Calculated properties

Compound  Case  Functional  Remark  Result
the reaction Mo(C6H6)* + O* → Mo(cyclo[CCHCHCHCHCH])* + OH* on Mo(111)  -  harmonic transition-state theory on rev-vdW-DF2  this method missed its lab check on barriers  log10 of the forward rate constant in s⁻¹ (200 °C, per site at unit coverages) 0.8; log10 of the forward rate constant in s⁻¹ (300 °C, per site at unit coverages) 2.8; log10 of the forward rate constant in s⁻¹ (400 °C, per site at unit coverages) 4.2; log10 of the backward rate constant in s⁻¹ (300 °C, per site at unit coverages) 6.7
the reaction acac* + CH3OH* → Hacac* + CH3O* on Ru(10-11)  Hacac: acetylacetone (enol), acac: acetylacetonate  harmonic transition-state theory on optB88-vdW//rev-vdW-DF2  the same calculation in rev-vdW-DF2 missed its lab check on barriers  log10 of the forward rate constant in s⁻¹ (200 °C, per site at unit coverages) 8.8; log10 of the forward rate constant in s⁻¹ (300 °C, per site at unit coverages) 9.4; log10 of the forward rate constant in s⁻¹ (400 °C, per site at unit coverages) 9.8; log10 of the backward rate constant in s⁻¹ (300 °C, per site at unit coverages) 9.1
surface reaction Mo(NH)F(ads) → Mo(HF)N(ads) on Mo/N-terminated β-Mo₂N(001)  -  harmonic transition-state theory on r2SCAN+rVV10//rev-vdW-DF2  the same calculation in rev-vdW-DF2 missed its lab check on barriers; the barrier may be far too high, as the path may not begin at the reactant's lowest pose  log10 of the forward rate constant in s⁻¹ (200 °C) -11.9; log10 of the forward rate constant in s⁻¹ (300 °C) -7.5; log10 of the forward rate constant in s⁻¹ (400 °C) -4.4; log10 of the backward rate constant in s⁻¹ (300 °C) 10.0
reaction Al(iPr-amd)Cl2* → Al(iPr-amd)Cl* + Cl* on Al/Co-terminated CoAl(110)  iPr-amd: N,N'-diisopropylacetamidinate  harmonic transition-state theory on RPBE//rev-vdW-DF2  the program warned about an electronic state; the reactant is unbound in this method, so this means little  log10 of the forward rate constant in s⁻¹ (200 °C) 12.2; log10 of the forward rate constant in s⁻¹ (300 °C) 12.3; log10 of the forward rate constant in s⁻¹ (400 °C) 12.4
reaction Al(N(CH3)2)2(iPr-amd)* → Al(N(CH3)2)2* + iPr-amd* on Al/Ni-terminated NiAl(110)  iPr-amd: N,N'-diisopropylacetamidinate  harmonic transition-state theory on rev-vdW-DF2  this method missed its lab check on barriers; the barrier may be too low, as DFT didn't follow the whole path  log10 of the forward rate constant in s⁻¹ (200 °C) 6.0; log10 of the forward rate constant in s⁻¹ (300 °C) 7.1; log10 of the forward rate constant in s⁻¹ (400 °C) 7.8; log10 of the backward rate constant in s⁻¹ (300 °C, per site at unit coverages) 5.1; log10 of the reaction probability per collision from the gas (300 °C) 0.0
reaction Rh(cod)(Cp)* + O* → Rh(cyclo[CCHCHCHCH])(cod)* + OH* on Rh(111) precovered with 5.1 O per nm²  1.57 nm² cell, cod: 1,5-cyclooctadiene  harmonic transition-state theory on optB88-vdW//rev-vdW-DF2  the same calculation in rev-vdW-DF2 missed its lab check on clean surfaces' barriers; the barrier may be too high, as the path starts above the reactants' lowest state; a lower path, on which other bonds change too, may exist; may be too fast, as any rise to the separated fragments isn't counted  log10 of the forward rate constant in s⁻¹ (200 °C, per site at unit coverages) 1.3; log10 of the forward rate constant in s⁻¹ (300 °C, per site at unit coverages) 3.3; log10 of the forward rate constant in s⁻¹ (400 °C, per site at unit coverages) 4.7
decomposition of surface-bound CH₃CHC(O)CHCHCHCH to surface-bound CH₂CHC(O)CHCHCHCH and hydrogen adatom on Ni(111)  -  harmonic transition-state theory on r2SCAN+rVV10//rev-vdW-DF2  the same calculation in rev-vdW-DF2 missed its lab check on barriers; close to its periodic image, so may depend on the cell's size  log10 of the forward rate constant in s⁻¹ (200 °C) 8.3; log10 of the forward rate constant in s⁻¹ (300 °C) 9.0; log10 of the forward rate constant in s⁻¹ (400 °C) 9.6; log10 of the backward rate constant in s⁻¹ (300 °C, per site at unit coverages) 6.2
SiH₃CH₂CHCH₂(ads) → SiH₂CH₂CHCH₂(ads) + H(ads) on CoSi(100) with mixed Co/Si termination  -  harmonic transition-state theory on RPBE//rev-vdW-DF2  the barrier may be too low, as DFT didn't follow the whole path; it probably has a faster way to split  log10 of the forward rate constant in s⁻¹ (200 °C) 10.1; log10 of the forward rate constant in s⁻¹ (300 °C) 10.5; log10 of the forward rate constant in s⁻¹ (400 °C) 10.9; log10 of the backward rate constant in s⁻¹ (300 °C, per site at unit coverages) 7.7; log10 of the reaction probability per collision from the gas (300 °C) -0.1
decomposition of surface-bound IrF₂ to surface-bound IrF and fluorine adatom on Ir(111)  -  harmonic transition-state theory on RPBE//rev-vdW-DF2  -  log10 of the forward rate constant in s⁻¹ (200 °C) 9.9; log10 of the forward rate constant in s⁻¹ (300 °C) 10.3; log10 of the forward rate constant in s⁻¹ (400 °C) 10.6; log10 of the backward rate constant in s⁻¹ (300 °C, per site at unit coverages) 8.3
elementary step TaI₅* + AlCl₂* → TaI₄* + AlCl₂I* on Al-terminated Al₃Ta(110)  -  harmonic transition-state theory on RPBE//rev-vdW-DF2  a lower minimum lies just before the saddle  log10 of the forward rate constant in s⁻¹ (200 °C, per site at unit coverages) 11.0; log10 of the forward rate constant in s⁻¹ (300 °C, per site at unit coverages) 11.2; log10 of the forward rate constant in s⁻¹ (400 °C, per site at unit coverages) 11.3
the reaction CHCCHCO* → CCCHCO* + H* on Co(0001)  -  harmonic transition-state theory on r2SCAN+rVV10//rev-vdW-DF2  the same calculation in rev-vdW-DF2 missed its lab check on barriers; its magnetic state may differ from rev-vdW-DF2's  log10 of the forward rate constant in s⁻¹ (200 °C) 1.0; log10 of the forward rate constant in s⁻¹ (300 °C) 3.2; log10 of the forward rate constant in s⁻¹ (400 °C) 4.8; log10 of the backward rate constant in s⁻¹ (300 °C, per site at unit coverages) 5.8; log10 of the reaction probability per collision from the gas (300 °C) 0.0
Al(CH₃CH(CH₂)CH₃)Cl* → Al(CH₃CH(CH₂)CH₃)* + Cl* on Al-terminated Al₃Ti(110)  -  harmonic transition-state theory on optB88-vdW//rev-vdW-DF2  the same calculation in rev-vdW-DF2 missed its lab check on barriers  log10 of the forward rate constant in s⁻¹ (200 °C) 10.3; log10 of the forward rate constant in s⁻¹ (300 °C) 10.7; log10 of the forward rate constant in s⁻¹ (400 °C) 11.0; log10 of the backward rate constant in s⁻¹ (300 °C, per site at unit coverages) 12.9
reaction CCCC* → 2 C2* on Si-terminated C54-TiSi2(111)  -  harmonic transition-state theory on r2SCAN+rVV10//rev-vdW-DF2  the same calculation in rev-vdW-DF2 missed its lab check on barriers; the surface itself rearranges  log10 of the forward rate constant in s⁻¹ (200 °C) 1.6; log10 of the forward rate constant in s⁻¹ (300 °C) 3.7; log10 of the forward rate constant in s⁻¹ (400 °C) 5.1; log10 of the backward rate constant in s⁻¹ (300 °C, per site at unit coverages) 4.5
reaction Al(C₂H₅)₂F* → Al(C₂H₅)F* + C₂H₅* on Al-terminated γ-TiAl(110)  -  harmonic transition-state theory on rev-vdW-DF2  this method missed its lab check on barriers  log10 of the forward rate constant in s⁻¹ (200 °C) 12.2; log10 of the forward rate constant in s⁻¹ (300 °C) 12.3; log10 of the forward rate constant in s⁻¹ (400 °C) 12.4; log10 of the backward rate constant in s⁻¹ (300 °C, per site at unit coverages) 11.4; log10 of the reaction probability per collision from the gas (300 °C) 0.0
SiClOH* ⟶ SiOH* + Cl* dissociation on the mixed Ru/Si-terminated (110) facet of RuSi (CsCl type)  -  harmonic transition-state theory on r2SCAN+rVV10//rev-vdW-DF2  the same calculation in rev-vdW-DF2 missed its lab check on barriers  log10 of the forward rate constant in s⁻¹ (200 °C) 6.3; log10 of the forward rate constant in s⁻¹ (300 °C) 7.4; log10 of the forward rate constant in s⁻¹ (400 °C) 8.1; log10 of the backward rate constant in s⁻¹ (300 °C, per site at unit coverages) 10.8
the reaction Al(CH3)I* → AlI* + CH3* on Al/Sc-terminated Al3Sc(111)  -  harmonic transition-state theory on RPBE//rev-vdW-DF2  -  log10 of the forward rate constant in s⁻¹ (200 °C) -0.7; log10 of the forward rate constant in s⁻¹ (300 °C) 1.5; log10 of the forward rate constant in s⁻¹ (400 °C) 3.0; log10 of the backward rate constant in s⁻¹ (300 °C, per site at unit coverages) 5.3
*CH₃CH₂CH → *CH₃CH₂C + *H on theta-CuAl₂(001) (Al-terminated)  -  harmonic transition-state theory on RPBE//rev-vdW-DF2  the surface itself rearranges  log10 of the forward rate constant in s⁻¹ (200 °C) 0.5; log10 of the forward rate constant in s⁻¹ (300 °C) 2.8; log10 of the forward rate constant in s⁻¹ (400 °C) 4.4; log10 of the backward rate constant in s⁻¹ (300 °C, per site at unit coverages) 4.8
the reaction CH3* → CH2* + H* on Si-terminated NbSi2(10-12)  -  harmonic transition-state theory on rev-vdW-DF2  this method missed its lab check on barriers; the barrier may be too low, as DFT didn't follow the whole path  log10 of the forward rate constant in s⁻¹ (200 °C) 4.4; log10 of the forward rate constant in s⁻¹ (300 °C) 5.9; log10 of the forward rate constant in s⁻¹ (400 °C) 6.9; log10 of the backward rate constant in s⁻¹ (300 °C, per site at unit coverages) 6.1